DFT results

Calculations on NaTlCuI3 in No. 11 with r2SCAN+rVV10 yield a formation energy per atom of -0.77 eV/atom.
With DFT (r2SCAN), we obtain for Sc2Ta2C3 in No. 12 a calculated band gap of 0.00 eV.
Calculations on Ti6Ir2N in No. 12 with DFT (r2SCAN) yield an unscreened Drude plasma energy of 3.19 eV, a smallest principal Drude plasma energy ħω_p of 3.00 eV, a lowest plasmon excitation energy of 13.88 eV, a solar absorptance αs (opaque) of 46 %, a luminous transmittance T_lum for a 10 nm thin film of 26 % and a spectral extent of optical hyperbolicity of 0.00 eV.
Calculations on Ni5RhIn3Sn3 in Pmm2 with DFT (r2SCAN) yield an unscreened plasma frequency of 4.70 eV, a square root of the mean-square Fermi velocity of 5.34 ×10⁵ m/s, a resistivity–mean free path product (ρλ) of 13.3 ×10⁻¹⁶ Ω m², a minimum plasma energy ħω_p of 2.66 eV, a Drude plasma energy (maximum over directions) of 6.89 eV and a product of resistivity and electron mean free path along the most favourable axis of 7.04 ×10⁻¹⁶ Ω m².
With DFT (r2SCAN), we obtain for Sr6Pd5 in Immm an average Bader charge of Sr of 1.27 e and an average Bader charge of Pd of -1.52 e.
Calculations on C4H14O8P2Zn in C2/c with r2SCAN+rVV10 yield a valence-band hole effective mass at an angle of 19° to a of 0.63 m_0, a hole effective mass at 19 degrees from the direction perpendicular to the ab plane of 30 m_0 and a b-axis hole mass mh,b of 48 m_0.
Calculations on CuInZrS3 in No. 11 with DFT (r2SCAN) yield a ΔE_hull of 49 meV atom⁻¹, a cohesive energy per atom of 4.56 eV/atom and a density of 4.59 g/cm3.
Calculations on Ta2CoAs in No. 11 with DFT (r2SCAN) yield a number of electrons in occupied 4p states per As atom of 3.7 and a centroid of the occupied As 4p PDOS (EF = 0) of -5.36 eV.